HSE06 on r2SCAN geometries run on amorphous indium gallium oxide with an atomic In:Ga ratio of 1:5, O atom (bonded to 3 Ga; 3.62 Å from the defect) at an O vacancy holding two H (charge +2; as one H on metal and a hydroxyl; the missing O was bonded to 1 In and 2 Ga; nearest metals Ga at 1.8 Å, Ga at 1.9 Å, In at 2.5 Å, Ga at 3.2 Å and Ga at 3.6 Å) (remark: such values missed their lab check; a learned potential made the glass) finished: ¹⁷O quadrupole coupling constant (C_Q) = 6.31 MHz
LAK on r2SCAN geometries run on amorphous indium zinc oxide with an atomic In:Zn ratio of 5:1, O atom (bonded to 2 In and 2 Zn; 2.77 Å from the defect) at an O vacancy with one H 2.3 Å away (charge -1; as H on metal; the missing O was bonded to 1 In and 2 Zn; the metals nearest to the vacant site are Zn at 1.5 Å, Zn at 1.6 Å, In at 1.8 Å, In at 3.0 Å and In at 3.7 Å) (remark: such values missed their lab check; a learned potential made the glass; it may ionize in a larger cell; metals trap two of the electrons, and in HSE06 such forms are almost never as stable as charge +1; the sign means little, as η is near 1) finished: ¹⁷O quadrupole coupling constant (C_Q) = -2.53 MHz
HSE06 on r2SCAN geometries run on In-Ga-Zn oxide (amorphous, 2:1:3 metal atomic ratio), O atom (bonded to 2 In and 1 Ga at 1.90 to 2.10 Å), undefected host, quenched structure no. 6 (remark: such values missed their lab check; a learned potential made the glass) finished: ¹⁷O quadrupole coupling constant (C_Q) = 5.40 MHz
DFT-r2SCAN run on In-Ga-Zn oxide (amorphous, 5:1:3 metal atomic ratio), O atom (bonded to 3 In and 1 Zn; 2.50 Å from the defect) at interstitial H (charge +1; as a hydroxyl; nearest metals In at 2.6 Å, In at 2.6 Å, In at 2.7 Å, In at 2.7 Å and In at 2.8 Å) (remark: such values missed their lab check; a learned potential made the glass) finished: ¹⁷O quadrupole coupling constant (C_Q) = -1.91 MHz, asymmetry parameter η of the electric field gradient tensor = 0.30
LAK on r2SCAN geometries run on amorphous indium gallium oxide with an atomic In:Ga ratio of 1:2, O atom (of a hydroxyl; neighbours Ga at 1.96 Å (which has 5 O), In at 2.17 Å (6 O), In at 2.64 Å (7 O); H at 1.000 Å; 1.0 Å from the defect) at an O vacancy holding two H (charge +2; as one H on metal and a hydroxyl; the missing O was bonded to 1 In and 2 Ga; nearest metals Ga at 1.9 Å, In at 2.2 Å, Ga at 2.5 Å, Ga at 2.8 Å and Ga at 3.6 Å) (remark: such values missed their lab check; a learned potential made the glass) finished: ¹⁷O quadrupole coupling constant (C_Q) = 4.60 MHz, asymmetry parameter η of the electric field gradient tensor = 0.85
HSE06 on r2SCAN geometries run on In-Ga-Zn oxide (amorphous, 5:1:6 metal atomic ratio), O atom (bonded to 3 In and 1 Zn at 2.00 to 2.34 Å), undefected host, quenched structure no. 7 (remark: such values missed their lab check; a learned potential made the glass) finished: ¹⁷O quadrupole coupling constant (C_Q) = 3.28 MHz
HSE06 on r2SCAN geometries run on amorphous gallium zinc oxide with an atomic Ga:Zn ratio of 1:2, O atom (bonded to 1 Ga and 3 Zn; 3.58 Å from the defect) at an O vacancy (charge +2; the missing O was bonded to 1 Ga and 3 Zn; nearest metals Ga at 2.1 Å, Zn at 2.4 Å, Zn at 2.4 Å, Zn at 2.6 Å and Zn at 3.3 Å) (remark: such values missed their lab check; a learned potential made the glass; includes a lasting rearrangement of the glass) finished: ¹⁷O quadrupole coupling constant (C_Q) = 2.90 MHz
HSE06 on r2SCAN geometries run on low-density amorphous structure of InGaZnO4 at 5.53 grams per cubic centimetre, O atom (bonded to 2 In and 1 Ga; 3.04 Å from the defect) at an O vacancy with one H 2.2 Å away (charge -1; as H on metal; the missing O was bonded to 2 In and 1 Ga; the metals nearest to the vacant site are In at 1.4 Å, In at 1.9 Å, Ga at 2.9 Å, Zn at 3.0 Å and Ga at 3.1 Å) (remark: such values missed their lab check; a learned potential made the glass; it may ionize in a larger cell; metals trap two of the electrons, and in HSE06 such forms are almost never as stable as charge +1) finished: ¹⁷O quadrupole coupling constant (C_Q) = 6.05 MHz
DFT-r2SCAN run on amorphous Ga-Zn oxide (Ga:Zn = 1:5), O atom (bonded to 1 Ga and 3 Zn at 1.88 to 2.07 Å), defect-free, quenched sample 6 (remark: such values missed their lab check; a learned potential made the glass; the sign means little, as η is near 1) finished: ¹⁷O quadrupole coupling constant (C_Q) = 2.85 MHz, asymmetry parameter η of the electric field gradient tensor = 0.97
LAK on r2SCAN geometries run on In-Ga-Zn oxide (amorphous, 2:3:1 metal atomic ratio), O atom (bonded to 1 In, 2 Ga and 1 Zn; 3.59 Å from the defect) at an O vacancy (charge 0; the missing O was bonded to 1 In, 1 Ga and 1 Zn; nearest metals In at 1.8 Å, Ga at 2.0 Å, Zn at 2.2 Å, In at 3.3 Å and In at 3.5 Å) (remark: such values missed their lab check; a learned potential made the glass; includes a lasting rearrangement of the glass) finished: ¹⁷O quadrupole coupling constant (C_Q) = -3.11 MHz
DFT-r2SCAN run on amorphous In-Ga-Zn oxide (In:Ga:Zn = 1:3:6), O atom (bonded to 1 In, 1 Ga and 1 Zn at 1.81 to 2.11 Å), defect-free, quenched sample 6 (remark: such values missed their lab check; a learned potential made the glass) finished: ¹⁷O quadrupole coupling constant (C_Q) = 4.50 MHz, asymmetry parameter η of the electric field gradient tensor = 0.77
LAK on r2SCAN geometries run on amorphous gallium zinc oxide with an atomic Ga:Zn ratio of 2:1, O atom (bonded to 1 Ga and 2 Zn; 2.50 Å from the defect) at interstitial H (charge -1; as H on metal; nearest metals Ga at 1.7 Å, Zn at 1.8 Å, Ga at 2.2 Å, Zn at 3.0 Å and Ga at 3.1 Å) (remark: such values missed their lab check; a learned potential made the glass; usually not the lowest form at this charge; the sign means little, as η is near 1) finished: ¹⁷O quadrupole coupling constant (C_Q) = -4.60 MHz
HSE06 on r2SCAN geometries run on In2O3 (amorphous), O atom (bonded to 4 In at 2.10 to 2.34 Å) (the higher in coupling of 2 such), undefected host, quenched structure no. 6 (remark: such values missed their lab check; a learned potential made the glass) finished: ¹⁷O quadrupole coupling constant (C_Q) = 2.37 MHz
LAK on r2SCAN geometries run on In-Ga-Zn oxide (amorphous, 2:1:2 metal atomic ratio), O atom (bonded to 2 In, 1 Ga and 1 Zn; 3.21 Å from the defect) at an O vacancy with one H 2.3 Å away (charge -1; as H on metal; the missing O was bonded to 2 In and 1 Zn; the metals nearest to the vacant site are In at 1.6 Å, In at 1.8 Å, Zn at 2.3 Å, Zn at 2.8 Å and Zn at 3.3 Å) (remark: such values missed their lab check; a learned potential made the glass; metals trap two of the electrons, and in HSE06 such forms are almost never as stable as charge +1) finished: ¹⁷O quadrupole coupling constant (C_Q) = 2.79 MHz
HSE06 on r2SCAN geometries run on amorphous indium gallium oxide with an atomic In:Ga ratio of 3:1, O atom (of a hydroxyl; neighbours In at 2.14 Å (which has 6 O), In at 2.16 Å (5 O); H at 0.991 Å; 0.99 Å from the defect) at interstitial H (charge -1; as a hydroxyl; nearest metals Ga at 2.4 Å, In at 2.4 Å, In at 2.5 Å, In at 2.7 Å and In at 3.5 Å) (remark: such values missed their lab check; a learned potential made the glass; metals trap two of the electrons, and in HSE06 such forms are almost never as stable as charge +1; includes a lasting rearrangement of the glass; the sign means little, as η is near 1) finished: ¹⁷O quadrupole coupling constant (C_Q) = 4.63 MHz, asymmetry parameter η of the electric field gradient tensor = 0.98
LAK on r2SCAN geometries run on In-Ga-Zn oxide (amorphous, 3:1:2 metal atomic ratio), O atom (bonded to 2 In and 1 Ga; 3.32 Å from the defect) at an O vacancy (charge 0; the missing O was bonded to 2 In, 1 Ga and 1 Zn; nearest metals In at 1.7 Å, Ga at 1.8 Å, In at 2.7 Å, Zn at 2.7 Å and Ga at 3.6 Å) (remark: such values missed their lab check; a learned potential made the glass) finished: ¹⁷O quadrupole coupling constant (C_Q) = 4.03 MHz
DFT-r2SCAN run on amorphous In-Zn oxide (In:Zn = 1:3), O atom (bonded to 1 In and 3 Zn; to 4 Zn without the defect; 2.43 Å from the defect) at an O vacancy (charge +2; the missing O was bonded to 2 In and 1 Zn; nearest metals In at 2.4 Å, In at 2.4 Å, Zn at 2.7 Å, Zn at 3.0 Å and Zn at 3.4 Å) (remark: such values missed their lab check; a learned potential made the glass) finished: ¹⁷O quadrupole coupling constant (C_Q) = -2.36 MHz, asymmetry parameter η of the electric field gradient tensor = 0.41
DFT-r2SCAN run on amorphous gallium zinc oxide with an atomic Ga:Zn ratio of 5:1, O atom (bonded to 3 Ga at 1.86 to 1.93 Å) (the lower in coupling of 2 such), undefected host, quenched structure no. 7 (remark: such values missed their lab check; a learned potential made the glass) finished: ¹⁷O quadrupole coupling constant (C_Q) = 3.09 MHz, asymmetry parameter η of the electric field gradient tensor = 0.20
LAK on r2SCAN geometries run on amorphous In-Ga-Zn oxide (In:Ga:Zn = 1:4:1), O atom (bonded to 2 Ga and 1 Zn; 3.05 Å from the defect) at an O vacancy (charge +2; the missing O was bonded to 2 Ga and 1 Zn; nearest metals Ga at 2.1 Å, Ga at 2.4 Å, Ga at 2.8 Å, Ga at 3.0 Å and Zn at 3.2 Å) (remark: such values missed their lab check; a learned potential made the glass) finished: ¹⁷O quadrupole coupling constant (C_Q) = 5.44 MHz
LAK on r2SCAN geometries run on In-Ga-Zn oxide (amorphous, 1:2:1 metal atomic ratio), O atom (bonded to 1 In, 2 Ga and 1 Zn; 3.57 Å from the defect) at interstitial H (charge -1; as H on metal; nearest metals Ga at 1.6 Å, Ga at 2.7 Å, Ga at 2.9 Å, Zn at 3.2 Å and Zn at 3.4 Å) (remark: such values missed their lab check; a learned potential made the glass; usually not the lowest form at this charge) finished: ¹⁷O quadrupole coupling constant (C_Q) = -1.17 MHz
HSE06 on r2SCAN geometries run on In-Ga-Zn oxide (amorphous, 3:2:1 metal atomic ratio), O atom (bonded to 3 In at 2.09 to 2.16 Å), undefected host, quenched structure no. 4 (remark: such values missed their lab check; a learned potential made the glass) finished: ¹⁷O quadrupole coupling constant (C_Q) = 3.31 MHz
HSE06 on r2SCAN geometries run on amorphous indium zinc oxide with an atomic In:Zn ratio of 1:5, O atom (bonded to 1 In and 3 Zn; 1.94 Å from the defect) at interstitial H (charge -1; as a hydroxyl; nearest metals Zn at 2.4 Å, Zn at 2.5 Å, Zn at 2.7 Å, Zn at 2.8 Å and In at 2.8 Å) (remark: such values missed their lab check; a learned potential made the glass; it may ionize in a larger cell; metals trap two of the electrons, and in HSE06 such forms are almost never as stable as charge +1; includes a lasting rearrangement of the glass) finished: ¹⁷O quadrupole coupling constant (C_Q) = -1.74 MHz
DFT-r2SCAN run on amorphous indium zinc oxide with an atomic In:Zn ratio of 1:1, O atom (bonded to 3 In; 3.26 Å from the defect) at an O vacancy (charge 0; the missing O was bonded to 1 In and 3 Zn; nearest metals In at 1.9 Å, Zn at 2.0 Å, Zn at 2.3 Å, Zn at 2.4 Å and In at 2.9 Å) (remark: such values missed their lab check; a learned potential made the glass; it may ionize in a larger cell) finished: ¹⁷O quadrupole coupling constant (C_Q) = 2.77 MHz, asymmetry parameter η of the electric field gradient tensor = 0.24
HSE06 on r2SCAN geometries run on amorphous Ga-Zn oxide (Ga:Zn = 1:1), O atom (bonded to 2 Ga and 1 Zn; 2.63 Å from the defect) at an O vacancy holding one H (charge -1; as H on metal; the missing O was bonded to 2 Ga and 1 Zn; nearest metals Ga at 1.4 Å, Ga at 2.0 Å, Zn at 2.0 Å, Ga at 3.3 Å and Ga at 3.5 Å) (remark: such values missed their lab check; a learned potential made the glass; metals trap two of the electrons; includes a lasting rearrangement of the glass) finished: ¹⁷O quadrupole coupling constant (C_Q) = 5.82 MHz